Computed values

step Pt(C8H12)* → Pt* + C8H12* on Pt(111), cod: 1,5-cyclooctadiene by optB88-vdW//rev-vdW-DF2 (remark: the same calculation in rev-vdW-DF2 missed its lab check; a much lower path may exist; DFT didn't follow the whole path) → forward activation barrier from the adsorbed reactant 2.24 eV